Relaxed structures from a DFT study of a Si dangling bond (backed by two Si and one Ge) near the interface of HfO2/SiO2 on Si0.75Ge0.25(001) strained to Si

They can include metastable forms and reference structures, such as a clean host or a free molecule. Learned potentials proposed many of the starting structures, and made any amorphous part.

A reaction's end (FGe22H5Hf33O130Si100), relaxed in r2SCAN:
291
Lattice="10.8885 0 0 0 10.8885 0 1.0626 -0.3853 38.1647" pbc="T T T"
O 2.827 2.753 0.08
O 8.294 8.125 0.129
Si 4.033 3.85 0.224
Si 9.461 9.259 0.201
Si 1.577 1.737 0.325
Si 1.981 7.044 0.291
Si 4.052 9.377 0.279
Si 7.189 6.969 0.4
Si 7.486 1.79 0.485
Si 9.125 3.559 0.485
Ge 2.808 0.043 1.539
Si 0.226 8.123 1.498
Si 8.496 0.038 1.634
Si 5.659 2.759 1.607
Si 3.051 5.492 1.637
Ge 5.569 8.166 1.628
Ge 8.284 5.376 1.731
Ge 0.048 2.739 1.762
Si 4.275 1.36 2.935
Ge 1.538 4.196 2.994
Si 9.789 6.775 2.959
Si 1.5 9.506 2.967
Ge 7 9.6 2.967
Si 6.896 4.076 3.132
Si 4.316 6.791 3.108
Si 9.746 1.279 3.173
Ge 8.381 8.143 4.344
Si 5.592 0.025 4.37
Ge 2.91 2.719 4.353
Si 8.324 2.697 4.425
Si 0.181 5.49 4.431
Si 2.89 8.183 4.367
Si 5.629 5.455 4.511
Si 0.236 10.825 4.466
Si 1.566 1.35 5.799
Si 6.953 1.351 5.751
Si 4.236 4.087 5.781
Si 9.713 4.079 5.776
Si 1.544 6.835 5.753
Si 7.02 6.813 5.819
Si 4.263 9.53 5.764
Si 9.718 9.502 5.771
Ge 8.331 -0.016 7.133
Ge 5.587 2.699 7.143
Si 2.943 0.023 7.16
Si 11.074 2.713 7.155
Ge 2.882 5.46 7.158
Si 8.386 5.454 7.167
Ge 11.044 8.128 7.168
Si 5.633 8.175 7.161
Si 9.71 1.351 8.521
Si 1.52 4.082 8.545
Ge 6.975 4.102 8.536
Si 4.293 6.797 8.54
Ge 1.545 9.547 8.536
Si 4.268 1.348 8.583
Si 9.698 6.779 8.598
Si 6.982 9.515 8.557
Si 5.664 0.004 9.932
Si 11.009 -0.019 9.903
Ge 8.329 2.678 9.946
Si 2.921 2.766 9.899
Si 5.608 5.448 9.943
Si 11.069 5.423 9.946
Ge 2.935 8.15 9.947
Si 8.331 8.163 9.941
Si 1.519 1.373 11.132
Si 9.673 4.089 11.282
Si 1.535 6.782 11.32
Si 6.957 6.809 11.293
Si 4.342 9.534 11.281
Si 9.666 9.526 11.345
Si 6.973 1.319 11.396
Si 4.288 4.083 11.35
Ge 2.922 0.071 12.5
Ge 11.018 2.631 12.548
Si 2.95 5.498 12.688
Ge 8.309 5.45 12.694
Si 11.061 8.156 12.669
Si 8.31 -0.045 12.799
Si 5.632 2.701 12.768
Ge 5.643 8.166 12.755
Ge 1.535 4.044 13.872
Si 1.604 9.562 13.87
Si 4.243 1.292 14.068
Si 9.736 1.293 14.082
Si 9.724 6.825 14.075
Si 6.971 4.07 14.163
Si 4.204 6.858 14.182
Ge 7.019 9.496 14.354
Si 2.601 2.48 15.23
Si 10.913 5.199 15.23
Si 0.517 0.146 15.306
Si 8.704 2.957 15.348
Si 3.2 8.699 15.337
Si 5.827 5.725 15.444
Si 4.997 10.336 15.361
Si 8.24 7.803 15.632
O 1.534 1.351 15.746
O 9.811 4.094 15.801
O 7.041 6.728 15.879
H 5.484 2.548 16.187
H 0.796 5.807 16.334
O 3.014 3.316 16.557
H 5.496 1.988 16.671
O 8.2 2.22 16.714
O 11.165 10.216 16.713
O 2.446 8.616 16.824
O 5.122 5.362 16.87
F 5.209 10.71 16.919
O 8.886 8.03 17.129
Si 1.256 9.338 17.689
Si 2.631 3.357 18.125
Si 7.937 2.748 18.222
O 6.649 3.716 18.173
O 10.039 5.879 18.182
O 1.136 4.002 18.295
Si 5.362 4.682 18.308
Si 9.775 7.468 18.376
O 11.202 8.228 18.394
O 2.694 1.863 18.71
O 9.345 3.406 18.72
O 3.902 4.139 18.791
O 1.944 10.24 18.841
Si 10.566 4.492 18.86
O 7.441 1.532 19.141
O 5.87 5.677 19.484
Si 2.073 0.739 19.674
O 8.989 7.718 19.803
O 0.581 1.282 20.047
O 6.671 10.082 20.14
Si 7.536 0.556 20.412
O 10.768 4.782 20.426
O 9.134 0.267 20.576
O 2.937 0.562 21.024
Si 6.378 5.226 20.964
Si 10.393 1.042 21.203
O 7.83 4.565 21.192
Si 9.189 7.993 21.394
Hf 5.998 8.815 21.468
O 5.295 4.172 21.597
O 6.386 6.681 21.699
O 10.367 8.954 21.734
O 7.09 1.209 21.814
O 3.252 5.759 21.82
O 10.026 2.425 22.046
Hf 9.702 4.473 21.991
O 4.151 8.234 22.053
O 7.854 8.59 22.22
O 2.861 3.139 22.312
Si 3.893 4.367 22.346
O 9.315 6.591 22.261
O 1.55 7.699 22.305
O 11.035 0.283 22.487
Si 3.012 7.185 22.529
O 5.384 10.286 22.734
Hf 3.15 1.033 22.934
O 11.282 4.811 23.309
Hf 0.689 9.235 23.276
O 2.578 9.959 23.444
Hf 7.573 6.648 23.511
Hf 6.579 0.849 23.697
O 4.901 1.957 23.741
O 1.589 1.815 23.878
O 3.836 4.598 24.005
O 6.466 5.011 23.981
Hf 10.432 1.541 24.106
O 8.852 4.867 24.111
O 8.407 1.989 24.165
O 3.34 7.204 24.205
O 5.872 7.618 24.221
Hf 1.842 3.827 24.326
Hf 4.432 9.194 24.283
O 11.459 7.828 24.813
Hf 10.425 6.034 24.891
O 10.629 10.604 24.887
O 8.73 7.46 24.958
O 6.219 10.146 25.048
Hf 5.031 5.919 25.145
O 3.713 0.331 25.215
Hf 7.497 3.607 25.173
O 10.998 3.066 25.412
O 1.374 5.477 25.623
O 6.578 1.669 25.705
Hf 4.536 2.193 25.875
O 2.712 3.007 26.051
O 5.58 4.007 26.089
Hf 2.149 7.314 26.166
O 3.708 8.769 26.187
O 6.697 6.263 26.483
O 3.751 6.019 26.667
O 8.598 9.766 26.685
O 9.785 5.989 26.767
Hf 6.813 -0.251 26.915
Hf 8.291 7.582 26.949
Hf 10.517 10.418 26.941
O 1.451 0.77 27.003
O 1.272 9.114 27.025
O 7.99 3.751 27.066
Hf 3.014 10.469 27.061
O 9.919 1.449 27.19
Hf 0.931 2.709 27.308
O 4.686 0.884 27.509
O 6.487 8.809 27.713
Hf 6.502 4.908 28.051
O 1.935 6.896 28.227
O 9.963 7.935 28.183
O 7.26 1.125 28.349
O 10.384 3.905 28.358
Hf 8.87 2.488 28.535
O 2.234 3.781 28.472
O 4.896 3.661 28.611
Hf 3.369 5.463 28.648
O 8.016 6.161 28.709
Hf 9.948 5.845 28.908
O 5.214 6.38 29.004
O 2.762 9.712 29.023
O 10.612 10.326 29.027
Hf 0.824 8.503 29.133
Hf 5.589 1.872 29.358
O 0.913 1.857 29.502
Hf 5.753 8.319 29.543
O 7.289 3.458 29.56
O 5.4 10.474 29.815
O 3.719 1.497 30.05
O 11.061 6.926 30.272
O 9.268 1.87 30.43
Hf 2.346 2.958 30.352
O 2.892 5.102 30.534
O 7.369 8.19 30.521
Hf 10.889 0.479 30.738
Hf 3.598 10.353 30.675
O 9.525 4.654 30.891
O 4.391 8.459 31.045
O 0.905 9.35 31.042
O 5.839 2.492 31.393
Hf 7.917 3.23 31.55
O 1.935 0.844 31.753
O 1.042 3.675 31.806
Si 10.563 4.49 32.109
Si 7.696 8.39 32.09
O 3.489 3.368 32.223
O 7.058 4.916 32.222
Hf 11.149 7.856 32.295
O 9.868 0.078 32.429
O 2.377 7.2 32.414
O 9.156 7.828 32.357
O 7.447 9.938 32.46
Hf 2.499 5.171 32.61
Si 4.818 2.588 32.666
O 7.793 1.691 32.783
O 11.219 5.8 32.778
O 6.484 7.577 32.907
O 3.198 9.824 32.855
O 4.247 1.104 33.037
Si 8.394 0.231 33.071
Si 2.734 0.462 33.142
O 4.707 5.929 33.089
Hf 4.037 7.938 33.114
O 9.739 3.571 33.206
Si 6.356 5.924 33.237
O 5.424 3.307 34.001
O 11.179 8.706 34.088
O 1.906 0.766 34.458
O 2.422 5.17 34.572
O 8.246 0.044 34.695
O 7.165 5.821 34.651
Si 9.958 3.416 34.868
O 3.398 7.584 34.971
O 11.486 2.869 35.206
O 8.768 2.486 35.408
O 9.617 4.895 35.411
O 9.239 7.45 35.393
O 3.468 2.525 35.478
Si 5.095 2.779 35.526
Si 10.739 8.117 35.517
Si 1.935 1.947 35.579
Si 8.468 6.041 35.608
Si 2.42 6.421 35.593
Si 7.785 1.218 35.704
O 6.173 1.545 35.657
O 11.801 6.953 35.875
O 5.428 3.769 36.782
O 10.796 9.188 36.77
O 1.836 1.254 37.041
O 2.825 5.842 37.063
O 7.852 5.962 37.109
O 8.104 0.75 37.208
H 5.769 9.565 37.238
H 10.688 3.611 37.333
O 4 7.894 37.969

A reaction's end (FGe22H5Hf33O130Si100), relaxed in r2SCAN:
291
Lattice="10.8885 0 0 0 10.8885 0 1.0626 -0.3853 38.1647" pbc="T T T"
O 2.833 2.76 0.081
O 8.301 8.131 0.129
Si 4.039 3.857 0.224
Si 9.467 9.265 0.201
Si 1.584 1.743 0.327
Si 1.989 7.051 0.292
Si 4.06 9.383 0.279
Si 7.195 6.975 0.402
Si 7.493 1.796 0.486
Si 9.133 3.566 0.485
Ge 2.816 0.05 1.54
Si 0.234 8.131 1.498
Si 8.505 0.045 1.634
Si 5.667 2.767 1.607
Si 3.06 5.5 1.638
Ge 5.577 8.175 1.629
Ge 8.292 5.383 1.733
Ge 0.056 2.748 1.764
Si 4.284 1.369 2.936
Ge 1.547 4.205 2.996
Si 9.798 6.783 2.96
Si 1.509 9.515 2.968
Ge 7.009 9.608 2.968
Si 6.905 4.084 3.133
Si 4.324 6.8 3.109
Si 9.755 1.287 3.174
Ge 8.391 8.152 4.345
Si 5.602 0.035 4.372
Ge 2.921 2.728 4.355
Si 8.334 2.706 4.426
Si 0.19 5.5 4.433
Si 2.899 8.192 4.368
Si 5.638 5.465 4.512
Si 0.246 10.835 4.468
Si 1.577 1.359 5.8
Si 6.963 1.361 5.754
Si 4.246 4.097 5.783
Si 9.723 4.089 5.777
Si 1.553 6.846 5.755
Si 7.03 6.823 5.821
Si 4.274 9.541 5.765
Si 9.728 9.511 5.773
Ge 8.343 -0.006 7.134
Ge 5.599 2.712 7.145
Si 2.954 0.034 7.163
Si 11.086 2.723 7.155
Ge 2.892 5.472 7.16
Si 8.397 5.465 7.169
Ge 11.055 8.139 7.17
Si 5.644 8.187 7.161
Si 9.725 1.36 8.522
Si 1.529 4.094 8.548
Ge 6.988 4.113 8.542
Si 4.304 6.81 8.54
Ge 1.557 9.558 8.54
Si 4.279 1.362 8.585
Si 9.709 6.789 8.6
Si 6.995 9.526 8.56
Si 5.677 0.019 9.932
Si 11.025 -0.007 9.908
Ge 8.347 2.687 9.947
Si 2.933 2.781 9.901
Si 11.078 5.434 9.949
Si 5.619 5.464 9.943
Si 8.345 8.175 9.944
Ge 2.948 8.162 9.951
Si 1.534 1.387 11.137
Si 9.685 4.099 11.288
Si 1.546 6.792 11.322
Si 6.967 6.825 11.294
Si 9.682 9.536 11.349
Si 4.355 9.552 11.283
Si 6.99 1.33 11.396
Si 4.296 4.104 11.351
Ge 2.937 0.086 12.508
Ge 11.038 2.646 12.557
Si 2.958 5.514 12.699
Ge 8.31 5.455 12.693
Si 11.078 8.166 12.673
Si 8.326 -0.037 12.802
Si 5.649 2.722 12.755
Ge 5.659 8.19 12.756
Ge 1.557 4.05 13.894
Si 1.623 9.574 13.879
Si 4.278 1.317 14.062
Si 9.751 1.305 14.081
Si 9.736 6.82 14.063
Si 6.965 4.083 14.17
Si 4.214 6.89 14.179
Ge 7.038 9.504 14.361
Si 2.636 2.478 15.239
Si 10.912 5.195 15.235
Si 0.532 0.157 15.309
Si 8.695 2.957 15.339
Si 5.813 5.743 15.449
Si 3.231 8.737 15.352
Si 5.035 10.389 15.375
Si 8.253 7.789 15.616
O 1.564 1.351 15.748
O 9.804 4.093 15.803
O 7.046 6.727 15.878
H 0.785 5.815 16.339
O 3.071 3.277 16.582
O 8.166 2.2 16.686
O 11.175 10.227 16.717
O 2.465 8.639 16.832
F 5.253 -0.033 16.905
O 5.078 5.426 16.872
O 8.925 7.992 17.101
H 8.472 10.376 17.436
H 7.755 10.556 17.486
Si 1.266 9.348 17.693
O 6.499 3.611 18.025
Si 2.606 3.353 18.13
Si 7.853 2.737 18.181
O 1.081 3.945 18.242
O 10.059 5.876 18.182
Si 5.306 4.671 18.276
Si 9.795 7.46 18.368
O 11.215 8.233 18.393
O 9.242 3.445 18.675
O 2.697 1.878 18.755
O 3.833 4.201 18.797
Si 10.523 4.458 18.83
O 1.947 10.25 18.85
O 7.392 1.572 19.178
O 5.922 5.598 19.454
Si 2.067 0.741 19.696
O 8.995 7.715 19.786
O 0.57 1.276 20.06
O 6.651 10.09 20.148
Si 7.516 0.565 20.421
O 10.748 4.708 20.4
O 9.117 0.273 20.564
O 2.924 0.55 21.047
Si 6.375 5.196 20.961
Si 10.376 1.032 21.21
O 7.823 4.539 21.221
Si 9.187 7.982 21.38
Hf 5.988 8.809 21.469
O 5.279 4.156 21.593
O 6.372 6.664 21.674
O 10.36 8.945 21.73
O 7.086 1.2 21.834
O 3.243 5.75 21.821
Hf 9.704 4.457 21.99
O 4.14 8.226 22.047
O 10.012 2.411 22.061
O 9.313 6.576 22.241
O 7.848 8.571 22.206
O 2.85 3.13 22.325
Si 3.883 4.358 22.35
O 1.541 7.689 22.306
O 11.011 0.269 22.495
Si 3.004 7.178 22.528
O 5.376 10.276 22.742
Hf 3.144 1.023 22.954
O 11.28 4.805 23.306
Hf 0.679 9.225 23.278
Hf 7.569 6.633 23.492
O 2.568 9.946 23.454
Hf 6.57 0.839 23.712
O 4.897 1.954 23.753
O 1.576 1.803 23.884
O 3.829 4.594 24.007
O 6.46 5.003 23.977
Hf 10.421 1.529 24.115
O 8.847 4.856 24.108
O 8.398 1.977 24.178
O 3.334 7.198 24.204
O 5.869 7.608 24.206
Hf 1.835 3.817 24.328
Hf 4.425 9.182 24.286
O 11.45 7.818 24.814
Hf 10.418 6.023 24.891
O 8.718 7.445 24.947
O 10.622 10.591 24.892
Hf 5.028 5.914 25.143
O 6.207 10.133 25.058
O 3.705 0.328 25.216
Hf 7.492 3.6 25.173
O 10.989 3.062 25.415
O 1.368 5.47 25.624
O 6.571 1.66 25.717
Hf 4.531 2.189 25.886
O 2.705 2.999 26.054
O 5.576 4.002 26.087
Hf 2.142 7.306 26.166
O 3.702 8.761 26.188
O 6.689 6.258 26.483
O 3.746 6.013 26.666
O 8.589 9.757 26.685
O 9.777 5.982 26.766
Hf 6.804 -0.26 26.923
Hf 8.285 7.573 26.942
Hf 10.508 10.409 26.946
O 1.443 0.763 27.006
O 1.266 9.106 27.025
O 7.984 3.745 27.066
Hf 3.007 10.461 27.061
O 9.912 1.441 27.191
Hf 0.925 2.702 27.311
O 4.679 0.872 27.514
O 6.482 8.798 27.718
Hf 6.496 4.901 28.05
O 1.929 6.888 28.227
O 9.959 7.93 28.18
O 7.256 1.117 28.356
O 10.378 3.9 28.359
Hf 8.864 2.482 28.536
O 2.229 3.774 28.474
O 4.892 3.648 28.606
Hf 3.362 5.457 28.648
O 8.01 6.157 28.707
Hf 9.942 5.841 28.908
O 5.209 6.37 29.006
O 2.756 9.705 29.023
O 10.606 10.32 29.031
Hf 0.819 8.497 29.134
Hf 5.585 1.865 29.363
O 0.91 1.852 29.505
Hf 5.751 8.309 29.547
O 7.285 3.454 29.561
O 5.396 10.465 29.817
O 3.716 1.49 30.054
O 11.054 6.922 30.272
O 9.265 1.867 30.431
Hf 2.343 2.953 30.355
O 2.89 5.096 30.535
O 7.367 8.185 30.525
Hf 10.885 0.475 30.741
Hf 3.592 10.345 30.676
O 9.522 4.651 30.892
O 4.386 8.451 31.045
O 0.905 9.346 31.043
O 5.836 2.489 31.395
Hf 7.914 3.228 31.551
O 1.932 0.84 31.757
O 1.039 3.672 31.807
Si 10.56 4.488 32.11
Si 7.694 8.388 32.094
O 3.486 3.364 32.226
O 7.057 4.914 32.225
Hf 11.147 7.853 32.297
O 9.865 0.076 32.432
O 2.375 7.196 32.416
O 9.155 7.827 32.361
O 7.445 9.936 32.463
Hf 2.496 5.168 32.612
Si 4.816 2.585 32.669
O 7.79 1.689 32.785
O 11.217 5.797 32.778
O 6.482 7.575 32.91
O 3.197 9.821 32.856
O 4.247 1.101 33.041
Si 8.392 0.229 33.075
Si 2.733 0.459 33.145
O 4.706 5.926 33.092
Hf 4.036 7.934 33.116
O 9.737 3.569 33.208
Si 6.356 5.921 33.24
O 5.424 3.305 34.002
O 11.181 8.705 34.089
O 1.907 0.764 34.462
O 2.421 5.17 34.575
O 8.245 0.044 34.698
O 7.166 5.82 34.654
Si 9.959 3.416 34.87
O 3.398 7.584 34.973
O 11.487 2.868 35.206
O 8.768 2.487 35.41
O 9.619 4.895 35.412
O 9.241 7.451 35.394
O 3.469 2.527 35.48
Si 5.096 2.781 35.528
Si 10.741 8.119 35.518
Si 1.937 1.947 35.581
Si 8.47 6.042 35.61
Si 2.42 6.421 35.596
Si 7.786 1.219 35.707
O 6.174 1.546 35.661
O 11.801 6.953 35.878
O 5.431 3.774 36.781
O 10.8 9.193 36.768
O 1.84 1.258 37.044
O 2.829 5.846 37.066
O 7.857 5.965 37.112
O 8.108 0.754 37.211
H 5.776 9.571 37.238
H 10.696 3.618 37.333
O 4.008 7.9 37.969

A reaction's end (FGe22H5Hf33O130Si100), relaxed in r2SCAN:
291
Lattice="10.8885 0 0 0 10.8885 0 1.0626 -0.3853 38.1647" pbc="T T T"
O 2.849 2.767 0.081
O 8.32 8.135 0.127
Si 4.055 3.865 0.216
Si 9.483 9.273 0.193
Si 1.601 1.75 0.328
Si 2.009 7.063 0.291
Si 4.082 9.393 0.273
Si 7.212 6.981 0.399
Si 7.512 1.804 0.484
Si 9.154 3.575 0.479
Ge 2.841 0.06 1.537
Si 0.256 8.146 1.493
Si 8.529 0.056 1.63
Si 5.689 2.782 1.603
Si 3.084 5.512 1.633
Ge 5.6 8.188 1.625
Ge 8.317 5.394 1.728
Ge 0.078 2.761 1.762
Si 4.309 1.381 2.931
Ge 1.571 4.218 2.99
Si 9.823 6.796 2.954
Si 1.534 9.527 2.964
Ge 7.034 9.62 2.963
Si 6.929 4.097 3.129
Si 4.349 6.812 3.104
Si 9.78 1.298 3.17
Ge 2.948 2.745 4.349
Ge 8.419 8.168 4.339
Si 5.631 0.051 4.367
Si 8.362 2.72 4.421
Si 0.219 5.516 4.427
Si 2.927 8.207 4.363
Si 0.276 -0.037 4.463
Si 5.667 5.482 4.507
Si 6.995 1.376 5.749
Si 1.584 6.861 5.75
Si 1.607 1.377 5.794
Si 4.275 4.115 5.776
Si 9.753 4.104 5.77
Si 7.06 6.84 5.815
Si 9.759 9.528 5.766
Si 4.304 9.556 5.759
Ge 8.379 0.013 7.13
Si 0.23 2.743 7.15
Ge 5.632 2.731 7.136
Si 2.987 0.053 7.155
Ge 2.926 5.492 7.155
Si 8.43 5.483 7.16
Ge 0.199 8.158 7.162
Si 5.678 8.206 7.156
Si 9.761 1.381 8.519
Si 1.564 4.114 8.542
Ge 7.02 4.133 8.531
Si 4.339 6.831 8.537
Ge 1.592 9.577 8.529
Si 4.315 1.382 8.574
Si 9.743 6.808 8.59
Si 7.03 9.546 8.553
Si 5.714 0.043 9.921
Si 11.067 0.013 9.902
Ge 8.381 2.713 9.938
Si 2.975 2.804 9.892
Si 5.658 5.483 9.938
Si 11.116 5.458 9.94
Ge 2.984 8.188 9.944
Si 8.383 8.193 9.935
Si 1.585 1.406 11.128
Si 4.337 4.124 11.348
Si 9.72 4.127 11.277
Si 1.586 6.816 11.314
Si 7.009 6.843 11.289
Si 4.395 9.579 11.274
Si 9.723 9.553 11.336
Si 7.024 1.357 11.386
Ge 2.992 0.117 12.513
Ge 11.082 2.671 12.528
Si 3.002 5.542 12.689
Ge 8.354 5.483 12.697
Ge 5.695 8.21 12.741
Si 11.122 8.19 12.668
Si 8.365 -0.014 12.776
Si 5.69 2.747 12.759
Ge 1.593 4.076 13.867
Si 1.672 9.6 13.867
Si 9.8 1.323 14.041
Si 4.325 1.348 14.086
Si 9.78 6.853 14.069
Si 7.006 4.11 14.174
Si 4.256 6.918 14.174
Ge 7.077 9.533 14.333
Si 2.661 2.514 15.229
Si 10.955 5.213 15.222
Si 0.569 0.183 15.285
Si 8.749 2.963 15.305
Si 3.273 8.764 15.35
Si 5.859 5.782 15.449
Si 5.091 10.404 15.382
Si 8.291 7.84 15.608
O 1.592 1.382 15.732
O 9.85 4.101 15.78
O 7.098 6.762 15.869
H 0.84 5.815 16.327
O 3.066 3.33 16.57
O 8.246 2.17 16.651
O 11.2 10.256 16.689
O 2.495 8.675 16.82
F 5.378 -0.077 16.931
O 5.114 5.491 16.872
O 8.93 8.103 17.102
Si 1.295 9.39 17.672
O 6.483 3.577 17.868
Si 7.877 2.788 18.101
Si 2.615 3.4 18.122
O 10.084 5.943 18.136
Si 5.337 4.669 18.239
O 1.091 3.992 18.255
Si 9.816 7.525 18.345
O 11.242 8.282 18.378
O 9.227 3.538 18.614
O 2.728 1.923 18.744
O 3.857 4.238 18.772
Si 10.524 4.527 18.808
O 1.962 10.306 18.821
H 6.399 10.164 19.15
O 7.443 1.648 19.15
O 6.028 5.475 19.451
H 5.221 8.365 19.64
Si 2.101 0.782 19.683
O 9.016 7.763 19.756
O 0.616 1.341 20.064
O 6.716 10.238 20.061
Si 7.615 0.724 20.437
O 10.7 4.755 20.385
O 9.177 0.354 20.561
O 2.951 0.553 21.028
Si 6.344 5.124 20.994
Si 10.449 1.085 21.23
O 7.791 4.492 21.312
Si 9.117 8 21.362
Hf 5.797 8.668 21.357
O 5.222 4.094 21.586
O 6.255 6.594 21.702
O 7.088 1.228 21.837
O 10.258 8.97 21.804
O 3.197 5.716 21.852
Hf 9.702 4.486 22.01
O 10.05 2.44 22.089
O 7.72 8.556 22.059
O 9.245 6.586 22.213
O 4.075 8.185 22.211
O 2.796 3.097 22.334
O 1.473 7.656 22.336
Si 3.838 4.314 22.363
O 11.056 0.281 22.492
Si 2.918 7.113 22.601
O 5.236 10.327 22.69
Hf 3.141 0.973 22.958
O 11.275 4.821 23.321
Hf 11.517 9.211 23.311
Hf 7.516 6.617 23.483
O 2.511 9.926 23.481
Hf 6.505 0.797 23.698
O 4.868 1.958 23.756
O 1.576 1.773 23.933
O 3.806 4.545 24.022
O 6.44 4.975 23.988
Hf 10.41 1.513 24.135
O 8.831 4.842 24.104
O 8.38 1.942 24.173
O 5.827 7.558 24.246
Hf 1.808 3.785 24.349
O 3.263 7.122 24.261
Hf 4.408 9.15 24.261
O 11.411 7.795 24.846
Hf 10.389 6.002 24.916
O 8.673 7.419 24.944
O 10.584 10.561 24.89
O 6.207 10.082 25.011
O 3.708 0.304 25.215
Hf 7.478 3.564 25.161
Hf 4.998 5.872 25.164
O 10.958 3.047 25.425
O 6.54 1.61 25.698
O 1.328 5.438 25.665
Hf 4.503 2.17 25.888
O 2.68 2.983 26.082
O 5.563 3.964 26.094
Hf 2.118 7.276 26.184
O 3.672 8.74 26.177
O 6.66 6.228 26.503
O 3.725 5.977 26.691
O 8.563 9.73 26.684
O 9.726 5.955 26.779
Hf 8.251 7.547 26.945
Hf 6.779 10.605 26.895
O 1.418 0.737 26.997
O 1.242 9.082 27.036
Hf 10.485 10.378 26.951
O 7.961 3.707 27.06
Hf 2.986 10.434 27.054
O 9.893 1.412 27.187
Hf 0.908 2.679 27.328
O 4.655 0.849 27.516
O 6.446 8.781 27.71
Hf 6.476 4.869 28.058
O 9.936 7.904 28.181
O 7.232 1.081 28.34
O 1.92 6.873 28.253
O 10.35 3.873 28.364
Hf 8.84 2.448 28.53
O 2.201 3.76 28.496
O 4.87 3.622 28.617
Hf 3.348 5.437 28.668
O 7.982 6.13 28.725
Hf 9.912 5.815 28.917
O 5.195 6.346 29.022
O 2.738 9.688 29.02
O 10.581 10.297 29.034
Hf 11.686 8.473 29.137
Hf 5.565 1.829 29.361
O 0.897 1.826 29.506
Hf 5.736 8.29 29.547
O 7.267 3.42 29.56
O 5.377 10.448 29.827
O 3.697 1.467 30.06
O 11.029 6.9 30.278
O 9.245 1.838 30.429
Hf 2.328 2.928 30.367
O 7.356 8.183 30.522
O 2.88 5.069 30.557
Hf 10.867 0.452 30.743
Hf 3.569 10.322 30.676
O 9.506 4.626 30.898
O 4.368 8.429 31.043
O 0.892 9.324 31.044
O 5.821 2.463 31.396
Hf 7.897 3.202 31.549
O 1.917 0.819 31.764
O 1.023 3.646 31.816
Si 10.545 4.464 32.115
Si 7.683 8.371 32.093
O 3.469 3.335 32.243
O 7.046 4.889 32.228
Hf 11.135 7.828 32.295
O 9.853 0.057 32.438
O 2.363 7.17 32.419
O 9.142 7.808 32.363
O 7.433 9.916 32.478
Hf 2.482 5.142 32.624
Si 4.806 2.558 32.673
O 7.778 1.67 32.791
O 11.203 5.773 32.784
O 6.469 7.553 32.902
O 3.181 9.798 32.857
O 4.238 1.075 33.048
Si 8.381 0.21 33.083
Si 2.723 0.437 33.15
O 4.697 5.903 33.103
Hf 4.026 7.912 33.11
O 9.725 3.549 33.216
Si 6.348 5.901 33.242
O 5.424 3.281 34
O 11.18 8.689 34.084
O 1.905 0.748 34.471
O 2.41 5.157 34.589
O 8.24 0.031 34.709
O 7.166 5.809 34.654
Si 9.954 3.403 34.875
O 3.391 7.576 34.972
O 11.484 2.853 35.21
O 8.764 2.477 35.421
O 9.617 4.884 35.416
O 9.241 7.443 35.395
O 3.468 2.518 35.482
Si 5.096 2.769 35.529
Si 10.741 8.111 35.516
Si 1.936 1.936 35.584
Si 8.471 6.034 35.608
Si 2.417 6.415 35.601
Si 7.784 1.208 35.715
O 6.171 1.534 35.675
O 11.799 6.947 35.889
O 5.437 3.775 36.771
O 10.805 9.196 36.759
O 1.848 1.254 37.052
O 2.837 5.851 37.072
O 7.862 5.966 37.115
O 8.113 0.747 37.221
H 5.798 9.581 37.232
H 10.72 3.631 37.331
O 4.031 7.908 37.963
